Calculated properties

At the HLE16 level, BaZrNb2O8 (space group P-3m1) shows an electron effective mass of 1.18 m_e.
In the lab, AlAs (zincblende, F-43m) shows an electron mass of 0.35 m_e (X minimum). At the DFT-HSE06 level, WZ aluminium arsenide shows an electron effective mass of 0.30 m_e.
At the DFT-r2SCAN level, Li2B2SeS3 (space group C2, No. 5) shows an electron effective mass of 0.42 m_e.
According to DFT-r2SCAN, Ba3SrLa4N4Se4 (space group P1) has an electron effective mass of 0.50 m_e.